Relaxed structures from a DFT study of Co substituting for Ni at the Σ5 (310)[001] symmetric tilt grain boundary in fluorite NiSi2

They can include metastable forms and reference structures, such as a clean host or a free molecule. Learned potentials proposed many of the starting structures, and made any amorphous part.

A periodic cell (CoNi55Si112), relaxed in r2SCAN with the first 26 atoms held:
168
Lattice="5.3861 8.5162 0 -5.3861 8.5162 0 0 0 24.5604" pbc="T T T"
Ni -2.555 5.174 0.981
Ni 2.831 5.174 0.981
Si -3.897 9 1.099
Si 1.489 9.001 1.099
Si -1.43 9.138 1.162
Si 3.956 9.138 1.162
Ni 0.074 2.162 1.95
Ni 0.074 10.678 1.95
Ni -0.148 6.167 22.592
Ni -0.148 14.683 22.592
Si -3.992 10.443 22.722
Si 1.394 10.443 22.722
Si -1.388 10.543 22.737
Si 3.998 10.544 22.737
Si -1.474 4.523 23.595
Si -1.474 13.039 23.595
Si 1.407 4.787 23.678
Ni -2.56 8.873 23.684
Ni 2.826 8.874 23.684
Si 1.407 13.303 23.678
Ni -4.142 7.049 24.383
Si -1.248 7.027 24.362
Ni 1.244 7.049 24.383
Si 4.138 7.027 24.362
Si 0.133 2.947 24.469
Si 0.133 11.463 24.469
Si -3.951 6.647 2.03
Si 1.437 6.648 2.031
Si -1.296 6.662 2.14
Si 4.089 6.663 2.14
Si -1.29 3.992 2.631
Si 1.47 3.997 2.64
Si -1.29 12.508 2.632
Si 1.469 12.514 2.639
Ni -2.605 8.313 3.023
Ni 2.782 8.313 3.024
Ni 0.09 5.719 3.653
Si -3.971 10.017 3.691
Si -1.243 10.019 3.719
Si 1.415 10.016 3.691
Si 4.144 10.019 3.72
Ni 0.086 14.235 3.652
Ni -2.608 11.724 4.505
Ni 2.778 11.725 4.501
Si -3.979 7.414 4.586
Si -1.238 7.434 4.627
Si 1.41 7.415 4.589
Si 4.147 7.435 4.63
Si -1.268 4.876 5.324
Si 1.439 4.877 5.326
Si -1.271 13.396 5.327
Si 1.436 13.391 5.322
Ni 0.104 0.619 5.438
Ni 0.105 9.135 5.438
Si -1.272 2.317 6.207
Si 1.464 2.315 6.216
Si -1.269 10.834 6.21
Si 1.463 10.835 6.212
Ni -2.621 6.556 6.262
Ni 2.766 6.562 6.272
Ni 0.088 4.018 6.996
Ni 0.086 12.537 6.996
Si -3.952 8.265 7.117
Si -1.259 8.262 7.11
Si 1.43 8.268 7.126
Si 4.128 8.268 7.121
Si -1.261 5.68 7.913
Si 1.409 5.691 7.926
Ni -2.569 9.948 7.93
Ni 2.809 9.955 7.925
Si -1.257 14.203 7.923
Si 1.408 14.207 7.917
Si -1.242 3.158 8.717
Si 1.453 3.153 8.688
Si -1.234 11.675 8.721
Si 1.45 11.668 8.689
Ni 0.044 7.382 8.774
Ni 0.057 15.907 8.776
Ni -2.606 4.816 9.559
Ni 2.787 4.811 9.56
Si -3.961 9.088 9.6
Si 1.438 9.064 9.615
Si -1.287 9.124 9.807
Si 4.072 9.113 9.823
Ni 0.158 2.352 10.309
Ni 0.168 10.864 10.319
Si -1.379 6.586 10.444
Si -3.993 6.494 10.461
Si 1.406 6.505 10.473
Si 3.995 6.597 10.457
Si 1.486 4.005 11.311
Si 1.49 12.509 11.318
Si -1.396 3.735 11.399
Co 2.587 8.146 11.389
Ni -2.809 8.159 11.405
Si -1.392 12.25 11.398
Si 1.352 10.011 12.043
Si -4.119 10.017 12.076
Ni -1.226 9.988 12.105
Ni 4.156 10.007 12.106
Si -0.124 5.563 12.192
Si -0.104 14.078 12.192
Si 3.911 8.032 13.341
Ni -2.821 11.859 13.257
Ni 2.573 11.865 13.271
Si -3.95 7.898 13.437
Si 1.445 7.879 13.387
Si -1.474 8.036 13.379
Ni -0.064 6.355 14.227
Ni -0.06 14.87 14.229
Si -1.425 10.389 14.31
Si 3.964 10.384 14.312
Si -4.089 10.374 14.416
Si 1.283 10.36 14.389
Si -1.46 4.52 14.922
Si 1.3 4.526 14.909
Si -1.46 13.039 14.916
Si 1.304 13.04 14.911
Ni -2.773 8.726 15.297
Ni 2.607 8.713 15.275
Ni -0.078 2.799 15.936
Ni -0.074 11.316 15.927
Si -4.132 7.016 15.992
Si -1.406 7.02 15.962
Si 1.255 7.014 15.986
Si 3.975 7.018 15.955
Ni -2.767 5.314 16.782
Ni 2.618 5.31 16.78
Si -4.137 9.601 16.905
Si -1.399 9.621 16.861
Si 1.255 9.599 16.891
Si 3.976 9.616 16.85
Si -1.427 3.646 17.601
Si 1.279 3.641 17.603
Si -1.425 12.159 17.596
Si 1.279 12.158 17.597
Ni -0.092 7.9 17.706
Ni -0.099 16.416 17.704
Si -1.451 6.203 18.488
Si 1.281 6.203 18.48
Ni -2.754 10.476 18.544
Ni 2.63 10.476 18.538
Si -1.453 14.717 18.486
Si 1.279 14.72 18.481
Ni -0.076 4.502 19.274
Ni -0.076 13.017 19.271
Si -4.12 8.769 19.382
Si -1.418 8.769 19.391
Si 1.268 8.769 19.381
Si 3.965 8.77 19.389
Si -1.399 2.828 20.192
Si 1.271 2.837 20.191
Ni -2.803 7.084 20.202
Ni 2.585 7.084 20.203
Si -1.398 11.344 20.194
Si 1.271 11.352 20.188
Si -1.44 5.365 20.966
Si 1.251 5.357 20.993
Si -1.439 13.881 20.965
Si 1.25 13.872 20.992
Ni -0.039 1.13 21.05
Ni -0.038 9.645 21.051
Ni -2.771 12.22 21.838
Ni 2.614 12.219 21.836
Si -1.416 7.946 21.875
Si 3.97 7.946 21.875
Si -4.077 7.909 22.082
Si 1.31 7.908 22.082

A periodic cell (CoNi55Si112), relaxed in r2SCAN with the first 26 atoms held:
168
Lattice="5.3861 8.5162 0 -5.3861 8.5162 0 0 0 24.5604" pbc="T T T"
Ni -2.555 5.174 0.981
Ni 2.831 5.174 0.981
Si -3.897 9 1.099
Si 1.489 9.001 1.099
Si -1.43 9.138 1.162
Si 3.956 9.138 1.162
Ni 0.074 2.162 1.95
Ni 0.074 10.678 1.95
Ni -0.148 6.167 22.592
Ni -0.148 14.683 22.592
Si -3.992 10.443 22.722
Si 1.394 10.443 22.722
Si -1.388 10.543 22.737
Si 3.998 10.544 22.737
Si -1.474 4.523 23.595
Si -1.474 13.039 23.595
Si 1.407 4.787 23.678
Ni -2.56 8.873 23.684
Ni 2.826 8.874 23.684
Si 1.407 13.303 23.678
Ni -4.142 7.049 24.383
Si -1.248 7.027 24.362
Ni 1.244 7.049 24.383
Si 4.138 7.027 24.362
Si 0.133 2.947 24.469
Si 0.133 11.463 24.469
Si -3.949 6.648 2.031
Si 1.436 6.648 2.031
Si -1.297 6.662 2.141
Si 4.09 6.662 2.141
Si -1.29 3.992 2.633
Si 1.47 3.998 2.64
Si -1.289 12.509 2.632
Si 1.47 12.514 2.641
Ni -2.604 8.314 3.023
Ni 2.782 8.313 3.023
Ni 0.088 5.721 3.654
Si -3.97 10.018 3.691
Si -1.242 10.02 3.72
Si 1.416 10.018 3.691
Si 4.144 10.02 3.72
Ni 0.088 14.236 3.655
Ni -2.607 11.726 4.504
Ni 2.778 11.725 4.507
Si -3.976 7.417 4.588
Si -1.238 7.437 4.629
Si 1.411 7.416 4.588
Si 4.148 7.436 4.629
Si -1.268 4.88 5.327
Si 1.44 4.878 5.324
Si -1.269 13.395 5.328
Si 1.438 13.393 5.326
Ni 0.105 0.621 5.437
Ni 0.106 9.138 5.438
Si -1.268 2.32 6.211
Si 1.465 2.319 6.215
Si -1.27 10.836 6.211
Si 1.464 10.835 6.218
Ni -2.619 6.562 6.271
Ni 2.768 6.561 6.271
Ni 0.091 4.021 6.997
Ni 0.086 12.537 7.001
Si -3.955 8.269 7.12
Si -1.256 8.269 7.114
Si 1.433 8.27 7.12
Si 4.131 8.268 7.115
Si -1.254 5.684 7.916
Si 1.41 5.693 7.924
Ni -2.574 9.953 7.931
Ni 2.816 9.953 7.933
Si -1.26 14.2 7.923
Si 1.409 14.208 7.922
Si -1.231 3.162 8.723
Si 1.454 3.16 8.697
Si -1.245 11.684 8.728
Si 1.451 11.673 8.694
Ni 0.053 7.394 8.779
Ni 0.052 15.908 8.781
Ni -2.597 4.814 9.56
Ni 2.78 4.82 9.573
Si -3.958 9.091 9.607
Si 1.43 9.094 9.604
Si -1.295 9.129 9.808
Si 4.095 9.13 9.815
Ni 0.169 2.356 10.324
Ni 0.156 10.877 10.319
Si -1.385 6.593 10.442
Si -3.982 6.491 10.462
Si 1.396 6.494 10.469
Si 4.002 6.591 10.451
Si 1.492 12.51 11.319
Si -1.384 3.732 11.407
Si 1.488 4.011 11.354
Ni -2.806 8.156 11.405
Ni 2.574 8.166 11.413
Si -1.407 12.252 11.447
Ni -1.237 9.99 12.104
Si 1.239 10.005 12.09
Ni 4.175 9.987 12.113
Si -4.036 10.059 12.075
Si -0.131 5.589 12.193
Si -0.104 14.095 12.191
Co -2.828 11.848 13.28
Ni 2.573 11.866 13.268
Si -3.958 7.926 13.432
Si 1.438 7.894 13.445
Si -1.477 8.042 13.383
Si 3.91 8.035 13.384
Ni -0.071 6.36 14.234
Ni -0.057 14.88 14.228
Si -1.44 10.4 14.312
Si 3.967 10.387 14.314
Si -4.075 10.39 14.426
Si 1.309 10.376 14.422
Si -1.453 4.522 14.923
Si 1.305 4.513 14.871
Si -1.475 13.026 14.873
Si 1.295 13.045 14.909
Ni -2.777 8.716 15.302
Ni 2.615 8.72 15.3
Ni -0.084 2.798 15.941
Ni -0.073 11.316 15.93
Si -4.132 7.012 15.995
Si -1.412 7.016 15.967
Si 1.254 7.009 15.99
Si 3.98 7.011 15.959
Ni -2.769 5.306 16.784
Ni 2.618 5.309 16.767
Si -4.138 9.602 16.902
Si -1.402 9.621 16.856
Si 1.25 9.599 16.904
Si 3.982 9.617 16.866
Si -1.43 3.641 17.604
Si 1.28 3.643 17.592
Si -1.428 12.161 17.587
Si 1.278 12.154 17.602
Ni -0.096 7.899 17.707
Ni -0.096 16.413 17.709
Si -1.453 6.2 18.487
Si 1.283 6.2 18.477
Ni -2.755 10.477 18.543
Ni 2.628 10.473 18.549
Si -1.456 14.714 18.482
Si 1.279 14.716 18.482
Ni -0.075 4.501 19.271
Ni -0.081 13.015 19.27
Si -4.118 8.768 19.384
Si -1.421 8.769 19.391
Si 1.265 8.765 19.385
Si 3.966 8.767 19.393
Si -1.397 2.828 20.193
Si 1.271 2.837 20.189
Ni -2.802 7.083 20.202
Ni 2.584 7.081 20.201
Si -1.4 11.343 20.193
Si 1.267 11.352 20.191
Si -1.439 5.365 20.965
Si 1.25 5.355 20.992
Si -1.44 13.879 20.965
Si 1.249 13.872 20.991
Ni -0.038 1.129 21.051
Ni -0.04 9.644 21.053
Ni -2.772 12.219 21.838
Ni 2.614 12.22 21.836
Si -1.417 7.945 21.875
Si 3.97 7.945 21.875
Si -4.077 7.908 22.083
Si 1.309 7.908 22.082

A slab (CoNi55Si112), relaxed in r2SCAN with the first 26 atoms held:
168
Lattice="5.3861 8.5162 0 -5.3861 8.5162 0 0 0 37.64" pbc="T T F"
Ni -0.23 6.217 18.13
Ni -0.23 14.733 18.13
Si -4.056 10.479 18.212
Si 1.33 10.479 18.212
Si -1.439 10.577 18.234
Si 3.947 10.577 18.234
Si -1.525 4.531 19.101
Si -1.525 13.046 19.101
Si 1.354 4.805 19.171
Ni -2.628 8.946 19.198
Ni 2.758 8.946 19.198
Si 1.354 13.321 19.171
Ni -4.043 7.02 19.839
Si -1.496 6.996 19.829
Ni 1.343 7.019 19.839
Si 3.89 6.996 19.829
Si 0.082 2.97 19.974
Si 0.082 11.487 19.974
Ni -2.606 5.163 21.07
Ni 2.78 5.162 21.07
Si -3.947 8.991 21.174
Si 1.439 8.991 21.174
Si -1.452 9.127 21.224
Si 3.934 9.127 21.224
Ni 0.034 2.175 22.011
Ni 0.034 10.691 22.011
Si 2.555 4.209 6.508
Si 2.555 12.723 6.507
Si 1.26 2.431 7.276
Si 1.259 10.947 7.278
Si -0.974 3.221 7.651
Si -0.974 11.735 7.651
Si 0.85 4.914 8.06
Si 0.851 13.43 8.059
Ni -0.114 0.995 8.22
Ni -0.114 9.511 8.222
Si -4.032 7.878 8.911
Si -1.598 7.871 8.908
Si 1.353 7.878 8.911
Si 3.788 7.871 8.908
Ni -2.833 12.038 9.004
Ni 2.554 12.038 9.003
Ni -0.075 6.219 9.739
Ni -0.074 14.735 9.739
Si -4.157 10.374 9.834
Si -1.477 10.366 9.805
Si 1.23 10.374 9.834
Si 3.909 10.365 9.805
Si -1.467 4.525 10.549
Si -1.466 13.04 10.548
Si 1.225 4.483 10.595
Si 1.226 12.998 10.595
Ni -2.823 8.769 10.792
Ni 2.563 8.768 10.791
Si -1.448 7.043 11.4
Si 3.938 7.043 11.4
Si -4.187 7.051 11.441
Si 1.199 7.051 11.441
Ni -0.121 2.786 11.505
Ni -0.121 11.303 11.505
Ni -2.819 5.379 12.317
Ni 2.567 5.379 12.317
Si -4.18 9.617 12.386
Si -1.467 9.634 12.374
Si 1.206 9.617 12.386
Si 3.919 9.633 12.374
Si -1.483 3.672 13.128
Si 1.235 3.669 13.149
Si -1.483 12.188 13.129
Si 1.234 12.185 13.15
Ni -0.151 7.904 13.173
Ni -0.151 16.42 13.173
Si -1.508 6.242 14.02
Si 1.222 6.242 14.003
Si 3.878 6.242 14.02
Si 1.222 14.758 14.003
Ni -2.815 10.506 14.057
Ni 2.571 10.507 14.058
Ni -0.132 4.533 14.799
Ni -0.132 13.05 14.8
Si -4.182 8.796 14.866
Si -1.473 8.793 14.881
Si 1.204 8.796 14.866
Si 3.913 8.793 14.881
Si -1.454 2.858 15.702
Si 1.209 2.863 15.706
Ni -2.866 7.132 15.728
Ni 2.52 7.132 15.728
Si -1.454 11.374 15.702
Si 1.209 11.379 15.707
Ni -0.098 1.147 16.545
Si -1.499 5.408 16.482
Si 1.181 5.404 16.519
Ni -0.098 9.664 16.544
Si -1.5 13.924 16.483
Si 1.181 13.921 16.519
Ni -2.83 12.257 17.336
Ni 2.556 12.258 17.336
Si -1.475 7.993 17.391
Si 3.911 7.993 17.391
Si -4.136 7.938 17.601
Si 1.25 7.939 17.601
Si -3.995 6.66 22.079
Si 1.379 6.652 22.088
Si -1.297 6.668 22.182
Si 4.073 6.679 22.174
Si -1.338 3.993 22.708
Si 1.433 3.998 22.707
Si -1.333 12.508 22.698
Si 1.429 12.514 22.7
Ni -2.632 8.312 23.073
Ni 2.728 8.313 23.073
Ni 0.051 5.697 23.731
Si -3.992 10.028 23.74
Ni 0.05 14.219 23.682
Si -1.281 10.023 23.782
Si 1.369 10.02 23.761
Si 4.081 10.033 23.763
Si -4.024 7.408 24.617
Si 1.367 7.413 24.646
Si 4.12 7.422 24.646
Ni -2.635 11.728 24.551
Ni 2.72 11.728 24.553
Si -1.271 7.426 24.672
Ni 0.055 0.624 25.42
Si -1.298 4.843 25.411
Si 1.393 4.841 25.416
Si -1.276 13.377 25.38
Si 1.369 13.377 25.387
Ni 0.053 9.145 25.498
Si -1.321 2.309 26.262
Si 1.417 2.309 26.262
Ni -2.675 6.538 26.261
Ni 2.766 6.537 26.262
Si -1.316 10.858 26.294
Si 1.411 10.858 26.294
Ni 0.046 3.937 27.086
Si -1.333 8.25 27.14
Si 1.429 8.248 27.138
Si -3.97 8.276 27.095
Si 4.067 8.277 27.096
Ni 0.044 12.543 27.11
Si -1.347 5.704 27.89
Si 1.44 5.704 27.891
Ni -2.651 9.949 27.922
Ni 2.75 9.947 27.921
Si -1.315 14.207 28.01
Si 1.407 14.206 28.006
Ni 0.046 7.359 28.682
Ni 0.047 15.95 28.651
Si -1.35 11.691 28.886
Si 1.446 11.689 28.881
Si -1.34 3.044 29.039
Si 1.432 3.044 29.031
Co 0.047 4.846 29.445
Ni -2.596 4.898 29.64
Ni 2.688 4.897 29.644
Si -1.285 9.033 29.704
Si 1.381 9.032 29.699
Si -4.083 9.152 29.76
Si 4.18 9.156 29.765
Ni 0.05 10.712 30.293
Si -1.172 15.01 30.468
Si 1.267 15.009 30.471
Si -1.162 6.51 30.627
Si 1.256 6.51 30.625
Ni -2.69 8.059 31.11
Ni 2.784 8.06 31.108

A slab (CoNi55Si112), relaxed in r2SCAN with the first 26 atoms held:
168
Lattice="5.3861 8.5162 0 -5.3861 8.5162 0 0 0 37.64" pbc="T T F"
Ni -0.23 6.217 18.13
Ni -0.23 14.733 18.13
Si -4.056 10.479 18.212
Si 1.33 10.479 18.212
Si -1.439 10.577 18.234
Si 3.947 10.577 18.234
Si -1.525 4.531 19.101
Si -1.525 13.046 19.101
Si 1.354 4.805 19.171
Ni -2.628 8.946 19.198
Ni 2.758 8.946 19.198
Si 1.354 13.321 19.171
Ni -4.043 7.02 19.839
Si -1.496 6.996 19.829
Ni 1.343 7.019 19.839
Si 3.89 6.996 19.829
Si 0.082 2.97 19.974
Si 0.082 11.487 19.974
Ni -2.606 5.163 21.07
Ni 2.78 5.162 21.07
Si -3.947 8.991 21.174
Si 1.439 8.991 21.174
Si -1.452 9.127 21.224
Si 3.934 9.127 21.224
Ni 0.034 2.175 22.011
Ni 0.034 10.691 22.011
Si 2.552 4.237 6.52
Si 2.561 12.722 6.518
Si 1.299 2.438 7.307
Si 1.221 10.972 7.279
Si -0.957 3.245 7.655
Si -0.979 11.831 7.7
Si 0.881 4.905 8.091
Si 0.89 13.477 8.07
Ni -0.111 1.008 8.218
Ni -0.107 9.513 8.233
Si -4.028 7.898 8.916
Si -1.596 7.888 8.926
Si 1.357 7.878 8.91
Si 3.795 7.882 8.916
Co -2.831 12.026 9.02
Ni 2.556 12.05 9.003
Ni -0.077 6.227 9.742
Ni -0.064 14.757 9.745
Si -4.135 10.4 9.839
Si -1.493 10.373 9.81
Si 1.231 10.383 9.835
Si 3.91 10.372 9.801
Si -1.476 13.035 10.522
Si -1.457 4.526 10.551
Si 1.244 4.471 10.588
Si 1.222 13.005 10.595
Ni -2.829 8.762 10.805
Ni 2.561 8.772 10.792
Si -1.448 7.04 11.406
Si 1.201 7.048 11.44
Si 3.938 7.043 11.4
Ni -0.133 2.786 11.512
Si -4.185 7.05 11.454
Ni -0.109 11.307 11.51
Ni -2.817 5.373 12.321
Ni 2.571 5.385 12.32
Si -4.186 9.621 12.385
Si -1.463 9.64 12.367
Si 1.21 9.62 12.389
Si 3.916 9.632 12.379
Si -1.486 3.668 13.136
Si 1.236 3.674 13.14
Si -1.481 12.192 13.121
Ni -0.15 7.908 13.174
Si 1.238 12.183 13.155
Ni -0.153 16.421 13.18
Si -1.505 6.243 14.018
Si 1.224 6.245 14.004
Si 3.878 6.242 14.023
Si 1.222 14.757 14.003
Ni -2.814 10.511 14.053
Ni 2.57 10.502 14.067
Ni -0.13 4.535 14.799
Ni -0.132 13.05 14.801
Si -4.18 8.799 14.865
Si -1.474 8.796 14.878
Si 1.203 8.794 14.869
Si 3.913 8.791 14.885
Si -1.451 2.859 15.702
Si 1.211 2.864 15.704
Ni -2.864 7.133 15.726
Ni 2.52 7.132 15.733
Si -1.455 11.374 15.7
Si 1.207 11.379 15.709
Ni -0.095 1.148 16.546
Si -1.499 5.408 16.482
Si 1.182 5.404 16.52
Ni -0.1 9.664 16.546
Si -1.5 13.923 16.483
Si 1.183 13.922 16.519
Ni -2.83 12.257 17.336
Ni 2.557 12.258 17.335
Si -1.476 7.993 17.391
Si 3.912 7.994 17.392
Si -4.136 7.938 17.6
Si 1.249 7.939 17.601
Si -4.002 6.657 22.083
Si 1.384 6.657 22.082
Si -1.303 6.675 22.176
Si 4.083 6.674 22.176
Si -1.335 3.992 22.71
Si 1.429 3.997 22.71
Si -1.335 12.508 22.71
Si 1.43 12.513 22.71
Ni -2.645 8.307 23.074
Ni 2.741 8.307 23.074
Ni 0.05 5.703 23.704
Si -4.003 10.021 23.746
Si 1.383 10.021 23.746
Ni 0.05 14.219 23.704
Si -1.295 10.025 23.768
Si 4.091 10.025 23.768
Si -4.013 7.4 24.641
Si 1.373 7.4 24.64
Ni -2.651 11.72 24.561
Ni 2.735 11.719 24.56
Si -1.278 7.413 24.668
Si 4.108 7.413 24.668
Ni 0.055 0.623 25.443
Si 1.382 4.85 25.398
Si -1.289 4.852 25.392
Ni 0.055 9.139 25.442
Si -1.289 13.368 25.393
Si 1.383 13.366 25.398
Si -1.313 2.314 26.279
Si 1.408 2.314 26.28
Ni -2.649 6.516 26.29
Ni 2.737 6.516 26.29
Si -1.313 10.83 26.28
Si 1.408 10.83 26.28
Ni 0.044 3.988 27.087
Si -3.962 8.264 27.103
Si -1.328 8.265 27.104
Si 1.424 8.265 27.103
Si 4.058 8.265 27.103
Ni 0.045 12.505 27.087
Ni -2.642 9.94 27.924
Ni 2.744 9.941 27.924
Si -1.292 5.669 27.983
Si 1.383 5.668 27.982
Si -1.293 14.185 27.982
Si 1.383 14.184 27.983
Ni 0.046 7.409 28.638
Ni 0.045 15.925 28.638
Si -1.333 3.155 28.885
Si 1.426 3.152 28.878
Si -1.333 11.671 28.884
Si 1.426 11.668 28.879
Ni -2.648 4.89 29.619
Ni 2.738 4.889 29.618
Si -3.996 9.031 29.715
Si -1.295 9.033 29.721
Si 1.39 9.032 29.714
Si 4.091 9.034 29.72
Ni 0.049 2.181 30.316
Ni 0.049 10.697 30.316
Si -1.155 6.487 30.468
Si 1.249 6.485 30.469
Si -1.157 15.003 30.468
Si 1.246 15.001 30.469
Ni -2.648 7.994 31.139
Ni 2.738 7.998 31.14

A slab (CoNi55Si112), relaxed in r2SCAN with the first 26 atoms held:
168
Lattice="5.3861 8.5162 0 -5.3861 8.5162 0 0 0 37.64" pbc="T T F"
Ni -0.23 6.217 18.13
Ni -0.23 14.733 18.13
Si -4.056 10.479 18.212
Si 1.33 10.479 18.212
Si -1.439 10.577 18.234
Si 3.947 10.577 18.234
Si -1.525 4.531 19.101
Si -1.525 13.046 19.101
Si 1.354 4.805 19.171
Ni -2.628 8.946 19.198
Ni 2.758 8.946 19.198
Si 1.354 13.321 19.171
Ni -4.043 7.02 19.839
Si -1.496 6.996 19.829
Ni 1.343 7.019 19.839
Si 3.89 6.996 19.829
Si 0.082 2.97 19.974
Si 0.082 11.487 19.974
Ni -2.606 5.163 21.07
Ni 2.78 5.162 21.07
Si -3.947 8.991 21.174
Si 1.439 8.991 21.174
Si -1.452 9.127 21.224
Si 3.934 9.127 21.224
Ni 0.034 2.175 22.011
Ni 0.034 10.691 22.011
Si 2.551 4.21 6.507
Si 2.551 12.724 6.507
Si 1.256 2.432 7.277
Si 1.255 10.948 7.277
Si -0.977 3.222 7.651
Si -0.979 11.737 7.65
Si 0.847 4.915 8.06
Si 0.846 13.43 8.06
Ni -0.118 0.996 8.221
Ni -0.118 9.512 8.222
Si -4.036 7.879 8.911
Si -1.602 7.872 8.909
Si 1.35 7.879 8.912
Si 3.785 7.872 8.909
Ni -2.836 12.039 9.004
Ni 2.55 12.039 9.004
Ni -0.078 6.22 9.739
Ni -0.078 14.736 9.739
Si -4.16 10.375 9.834
Si -1.481 10.366 9.806
Si 1.226 10.375 9.834
Si 3.906 10.367 9.806
Si -1.47 4.525 10.548
Si -1.47 13.041 10.548
Si 1.222 4.483 10.595
Si 1.222 12.999 10.595
Ni -2.827 8.769 10.792
Ni 2.56 8.769 10.792
Si -1.451 7.044 11.401
Si 3.935 7.044 11.4
Si -4.19 7.051 11.441
Si 1.196 7.051 11.441
Ni -0.124 2.787 11.505
Ni -0.124 11.303 11.505
Ni -2.822 5.379 12.317
Ni 2.564 5.379 12.317
Si -4.183 9.618 12.387
Si -1.469 9.634 12.374
Si 1.203 9.618 12.387
Si 3.917 9.634 12.374
Si -1.486 3.672 13.129
Si 1.232 3.669 13.149
Si -1.486 12.188 13.129
Si 1.232 12.185 13.149
Ni -0.153 7.904 13.174
Ni -0.153 16.42 13.174
Si -1.51 6.242 14.02
Si 1.22 6.242 14.004
Si 3.876 6.242 14.02
Si 1.22 14.758 14.004
Ni -2.817 10.507 14.058
Ni 2.569 10.507 14.058
Ni -0.134 4.534 14.8
Ni -0.134 13.05 14.8
Si -4.184 8.795 14.866
Si -1.475 8.793 14.881
Si 1.202 8.796 14.866
Si 3.911 8.793 14.881
Si -1.455 2.858 15.702
Si 1.208 2.863 15.707
Ni -2.867 7.132 15.729
Ni 2.519 7.132 15.728
Si -1.455 11.374 15.702
Si 1.208 11.38 15.707
Ni -0.099 1.147 16.545
Si -1.5 5.408 16.483
Si 1.18 5.404 16.519
Ni -0.099 9.663 16.545
Si -1.5 13.925 16.483
Si 1.18 13.92 16.519
Ni -2.831 12.258 17.335
Ni 2.556 12.258 17.335
Si -1.476 7.993 17.391
Si 3.91 7.992 17.391
Si -4.136 7.938 17.601
Si 1.25 7.938 17.602
Si -4.002 6.656 22.082
Si 1.383 6.657 22.084
Si -1.304 6.676 22.179
Si 4.082 6.674 22.176
Si -1.334 3.995 22.713
Si 1.428 3.999 22.714
Si -1.337 12.506 22.71
Si 1.431 12.511 22.709
Ni -2.647 8.308 23.074
Ni 2.742 8.308 23.074
Ni 0.05 5.707 23.705
Si -4.003 10.022 23.749
Si 1.385 10.023 23.745
Ni 0.05 14.213 23.696
Si -1.298 10.028 23.767
Si 4.09 10.025 23.77
Si -4.019 7.398 24.637
Si 1.373 7.405 24.646
Ni -2.652 11.722 24.561
Ni 2.736 11.722 24.56
Si -1.28 7.417 24.674
Si 4.113 7.411 24.665
Ni 0.053 0.622 25.443
Si -1.29 4.857 25.397
Si 1.382 4.855 25.403
Ni 0.053 9.148 25.435
Si -1.286 13.368 25.392
Si 1.378 13.365 25.396
Si -1.314 2.315 26.278
Si 1.406 2.316 26.279
Ni -2.661 6.516 26.283
Ni 2.748 6.517 26.282
Si -1.315 10.828 26.282
Si 1.408 10.829 26.282
Ni 0.043 3.987 27.081
Si -3.957 8.268 27.105
Si -1.316 8.256 27.115
Si 1.409 8.255 27.113
Si 4.05 8.269 27.105
Ni 0.044 12.506 27.089
Ni -2.646 9.952 27.927
Ni 2.743 9.953 27.926
Si -1.286 5.687 27.985
Si 1.375 5.687 27.982
Si -1.298 14.188 27.984
Si 1.387 14.188 27.984
Co 0.044 7.398 28.626
Ni 0.043 15.927 28.637
Si -1.33 3.175 28.882
Si 1.42 3.172 28.877
Si -1.326 11.667 28.885
Si 1.418 11.666 28.881
Ni -2.659 4.893 29.631
Ni 2.746 4.891 29.629
Si -3.995 9.037 29.707
Si -1.274 9.009 29.695
Si 1.365 9.009 29.691
Si 4.086 9.039 29.71
Ni 0.047 2.183 30.312
Ni 0.047 10.692 30.333
Si -1.154 6.511 30.444
Si 1.249 6.51 30.443
Si -1.163 15.019 30.468
Si 1.247 15.017 30.467
Ni -2.647 8.014 31.142
Ni 2.736 8.022 31.144
